Simulation summary

* Sc3In2N5 (C2/m): DFT-PBE (remark: without LO-TO splitting) highest zone-center phonon frequency 560 cm⁻¹
* rhombohedral Cd2Zn3S4Se (R3m, rhombohedral): Stillinger-Weber (force field) (remark: without LO-TO splitting) highest zone-center phonon frequency 449 cm⁻¹
* tetragonal TiTaNbC3 (I4mm, tetragonal): PET-MAD-S 1.6 (machine-learned potential) (remark: without LO-TO splitting) highest zone-center phonon frequency 655 cm⁻¹
* Hg5STe4 (Imm2): DFT-PBEsol (remark: without LO-TO splitting) highest zone-center phonon frequency 239 cm⁻¹
* TiMoCoAu (P4mm): SevenNet-l3i5 (machine-learned potential) (remark: without LO-TO splitting) highest zone-center phonon frequency 265 cm⁻¹
* rhombohedral CdSnS3 (R-3, rhombohedral): MACE-MPA-0 (machine-learned potential) (remark: without LO-TO splitting) highest zone-center phonon frequency 312 cm⁻¹
* CoAuIn4 (R-3m): MACE-MPA-0 (machine-learned potential) (remark: without LO-TO splitting) highest zone-center phonon frequency 194 cm⁻¹
* trigonal ZrWC (P3m1, trigonal): DFT-PBE (remark: without LO-TO splitting) highest zone-center phonon frequency 608 cm⁻¹
* BiSbSTe2 (R3m): PBE+D3(BJ) (remark: without LO-TO splitting) highest zone-center phonon frequency 205 cm⁻¹
* monoclinic WIrO4 (P21/c, monoclinic): DFT-PBE (remark: without LO-TO splitting) highest zone-center phonon frequency 715 cm⁻¹
* HfTi2N3 (I4/mmm): PET-OMat-S (machine-learned potential) (remark: without LO-TO splitting) highest zone-center phonon frequency 587 cm⁻¹
* MoGeSi (I4mm): PET-OMAD-S (machine-learned potential) (remark: without LO-TO splitting) highest zone-center phonon frequency 346 cm⁻¹
* rhombohedral ordered Cd0.2Zn0.8S (R3m, rhombohedral): Stillinger-Weber (force field) (remark: without LO-TO splitting) highest zone-center phonon frequency 463 cm⁻¹
* Pb3S2Se (I4/mmm): DFT-PBEsol (remark: without LO-TO splitting) highest zone-center phonon frequency 186 cm⁻¹
* tetragonal ordered In0.5Ga0.5Bi (P42/nmc, tetragonal): DFT-PBE (remark: without LO-TO splitting) highest zone-center phonon frequency 124 cm⁻¹
* YBi2SbS6 (Cm): PET-OMAD-S+D3(BJ) (machine-learned potential) (remark: without LO-TO splitting) highest zone-center phonon frequency 288 cm⁻¹
* monoclinic ordered NiP0.5As0.5 (C2/m, monoclinic): PET-OMat-S (machine-learned potential) (remark: without LO-TO splitting) highest zone-center phonon frequency 347 cm⁻¹
* rhombohedral NiHg2CdPb2 (R-3m, rhombohedral): MACE-MPA-0 (machine-learned potential) (remark: without LO-TO splitting) highest zone-center phonon frequency 159 cm⁻¹
* ScTaO4 (I-4m2): SevenNet-l3i5+D3(BJ) (machine-learned potential) (remark: without LO-TO splitting) highest zone-center phonon frequency 665 cm⁻¹
* monoclinic IrCoGeSi (P21, monoclinic): MACE-MPA-0 (machine-learned potential) (remark: without LO-TO splitting) highest zone-center phonon frequency 366 cm⁻¹
* orthorhombic IrNi2Cu (Pmmm, orthorhombic): MACE-MPA-0 (machine-learned potential) (remark: without LO-TO splitting) highest zone-center phonon frequency 227 cm⁻¹
* monoclinic BaSrF2I2 (P21/m, monoclinic): DFT-PBEsol (remark: without LO-TO splitting) highest zone-center phonon frequency 347 cm⁻¹
* rhombohedral Ga5P2As2Sb (R3m, rhombohedral): DFT-PBE (remark: without LO-TO splitting) highest zone-center phonon frequency 342 cm⁻¹
* tetragonal ordered Hf0.5Zr0.5N (P4/mmm, tetragonal): PET-OMAD-S (machine-learned potential) (remark: without LO-TO splitting) highest zone-center phonon frequency 524 cm⁻¹
* trigonal MgHgZnTe3 (P3m1, trigonal): PET-OMat-S (machine-learned potential) (remark: without LO-TO splitting) highest zone-center phonon frequency 248 cm⁻¹
* tetragonal TiNbO4 (P-421m, tetragonal): MACE-MPA-0 (machine-learned potential) (remark: without LO-TO splitting) highest zone-center phonon frequency 580 cm⁻¹
* CoCuSi2 (Pmc21): MACE-MPA-0 (machine-learned potential) (remark: doubtful: it relaxed to a cell whose proportions differ from the given one's by over 8%; without LO-TO splitting) highest zone-center phonon frequency 343 cm⁻¹
* trigonal ordered Hg0.5Zn0.5Se (P3m1, trigonal): Stillinger-Weber (force field) (remark: without LO-TO splitting) highest zone-center phonon frequency 317 cm⁻¹
* monoclinic Ni5Ag2 (C2/m, monoclinic): EAM (force field) (remark: without LO-TO splitting) highest zone-center phonon frequency 258 cm⁻¹
* BiSb3Se6 (Cm): MACE-MPA-0+D3(BJ) (machine-learned potential) (remark: without LO-TO splitting) highest zone-center phonon frequency 204 cm⁻¹
* rhombohedral Li4CdP2 (R-3m, rhombohedral): PET-MAD-S 1.6 (machine-learned potential) (remark: without LO-TO splitting) highest zone-center phonon frequency 415 cm⁻¹
* rhombohedral SrZrBi2 (R-3m, rhombohedral): PET-OMat-S (machine-learned potential) (remark: without LO-TO splitting) highest zone-center phonon frequency 147 cm⁻¹